| formula | space group | system | functional | E_vac − E_CBM [eV] |
|---|---|---|---|---|
| TlGaO2 | No. 46 | (010) surface plane, 8.0 Å thick | HSE | 2.07 |